Sr4GeSiB4O14 (P1)
functional: DFT (r2SCAN)
high-frequency relative permittivity: 2.96
lowest zone-centre optical mode frequency: 92 cm^-1
wavenumber of the highest vibrational mode at the Brillouin zone center with TO–LO splitting: 1479 cm^-1

Ag6Cd3Sb4Se9S3 (R3)
functional: DFT (r2SCAN)
formation energy from the elements: -0.3 eV/atom

BaLa4Si3O13(10-10) surface (P6_3)
functional: DFT (r2SCAN)
surface energy γ: 1.2 J m-2

Be3N2 (P63/mmc), temperature: 300, bands: hse06, carriers: electrons, doping: 19
functional: strained cells' levels (r²SCAN, without spin-orbit coupling)
conduction-band deformation potential: 2.7 eV

Sc4TiO8 (Cm)
functional: DFT (r2SCAN)
max. k_t²: 0.7 %
largest d_33 over all crystal orientations: 3.4 pC/N
maximum longitudinal piezoelectric stress coefficient: 0.56 C/m²
maximum effective transverse piezoelectric coefficient e31,f: 0.73 C/m²
maximum piezoelectric voltage constant g_33: 14.9 mV m/N
hydrostatic piezoelectric strain constant: 1.2 pC/N

ScRh2In (Fm-3m), (111) surface
functional: DFT (r2SCAN)
surface energy γ: 2.0 J m-2

orthorhombic PdSe2
functional: DFT (r2SCAN)
net magnetic moment μ: 0.0 μB per atom

VSbO4 (I4_1/a)
functional: hybrid DFT (HSE06)
valence-band N_v*K* at the HSE06 level: 5.1
m_h* in the lightest direction (HSE06): 0.78 m0
HSE06 hole effective mass along the heaviest direction: 1.48 m0
smallest HSE06 direct gap between the top two valence bands near the band edge: 0.67 eV
assured hole Fermi surface complexity factor (HSE06): 5.1
assured hole density-of-states effective mass (HSE06): 2.74 m0

Cd3I5Cl (P31m)
functional: rev-vdW-DF2
V/N: 35 Å3/atom

Sc2SbI2 (P-3m1)
functional: DFT (r2SCAN)
reflectance difference between polarizations at 555 nm: 10 points

CdZnGa3As3S2 (Cmc2_1)
functional: DFT (r2SCAN)
net magnetic moment μ: 0.0 μB per atom

Ge3TeSe2 (P3m1)
functional: Boltzmann equation in r²SCAN+rVV10
off-diagonal share of the lattice thermal conductivity at 300 K from r2SCAN Boltzmann transport: 10.20 %
lattice thermal conductivity anisotropy ratio κ_max/κ_min at 300 K (BTE, r2SCAN): 2.07
minimum principal component of κ_ph(300 K) from the BTE at the r²SCAN level: 1.23 W/(m·K)
average frequency-normalised phonon linewidth at 300 K (Boltzmann transport, r2SCAN): 2.98 %
average lattice thermal conductivity at 300 K (r2SCAN+rVV10): 2.11 W/(m·K)

ZrN (P-3m1)
functional: DFT (PBEsol)
shear elastic modulus: 158 GPa
Young's modulus of elasticity: 396 GPa
lab value: ZrN (fcc, Fm-3m): Young's modulus = 510 GPa; ZrN (rock salt, Fm-3m): shear modulus = 153 GPa (average shear modulus)

ZnBe2Te3 (Cmc2_1)
functional: hybrid DFT (HSE06)
min[E_CB2(k) − E_CB1(k)] for k near the CBM (HSE06, up to 5 eV): 0.22 eV

Ag2Sc3AsTe4 (R-3m)
functional: r²SCAN+rVV10
bulk modulus B: 65 GPa

MgGa(CN2)2(OH) (Cc)
functional: r²SCANh
high-frequency relative permittivity: 3.42
lowest zone-centre optical mode frequency: 51 cm^-1
wavenumber of the highest vibrational mode at the Brillouin zone center with TO–LO splitting: 3772 cm^-1

HfZnGa2(116) surface (I4/mmm)
functional: DFT (PBEsol)
vacuum work function: 4.2 eV

NaAlSn5 (P1), temperature: 900, bands: hse06, carriers: electrons, doping: 19
functional: phonons at Γ and the response to a field (r²SCAN+rVV10)
zero-frequency dielectric constant ε(0) given to AMSET: 19.6
effective energy of the polar optical phonons: 10 meV

BaSrCrMoO6 (F-43m)
functional: DFT (r2SCAN)
calculated density: 6.30 g/cm3
E_hull (compound itself excluded from the hull): 13 meV per atom
E_coh: 5.75 eV/atom
total DOS at the Fermi energy: 0.22 per eV per atom

V2MoSi(110) surface (P4_2/mmc)
functional: DFT (r2SCAN)
surface energy γ: 2.9 J m-2

ZnSb2 (P4_32_12)
functional: r²SCAN+rVV10
V/N: 27 Å3/atom

Si16BC14N (P1)
functional: DFT (r2SCAN)
calculated E_g: 0.7 eV

TiTa2 (P-3m1)
functional: r²SCAN+D4
V/N: 18 Å3/atom

Be3Al5B4 (P-43m), spin-orbit: if heavy
functional: linear response in r²SCAN
electron-phonon coupling constant λ: 0.36

SrAl2GeO6(100) surface (P2_1/c)
functional: DFT (r2SCAN)
surface energy γ: 1.2 J m-2

Zr5C3N2 (I4/mmm)
functional: DFT (r2SCAN)
calculated density: 6.82 g/cm3
E_hull (compound itself excluded from the hull): 11 meV per atom
E_coh: 7.50 eV/atom
total DOS at the Fermi energy: 0.22 per eV per atom

V4SiC2 (Cmcm)
functional: DFT (r2SCAN)
calculated density: 5.59 g/cm3
E_hull (compound itself excluded from the hull): 54 meV per atom
E_coh: 6.12 eV/atom
total DOS at the Fermi energy: 0.53 per eV per atom

BiAlSe2 (R-3m)
functional: r²SCAN+rVV10
net magnetic moment μ: 0.0 μB per atom

ZrSnSe3 (R-3)
functional: r²SCAN+rVV10
shear elastic modulus: 16 GPa
Young's modulus of elasticity: 44 GPa

CdZnSe2 (I-42d)
functional: hybrid DFT (HSE06)
formation energy from the elements: -0.8 eV/atom

AlSbO4(110) surface (I4_1md)
functional: DFT (r2SCAN)
surface energy γ: 1.5 J m-2

Li3SnGe2(151) surface (Cmmm)
functional: r²SCAN+rVV10
vacuum work function: 3.8 eV